Calculated properties

| formula | space group | functional | magnetic moment [μB per atom] |
|---|---|---|---|
| Mg2Sc3Hf3N8 | C2/m | DFT-r2SCAN | 0.00 |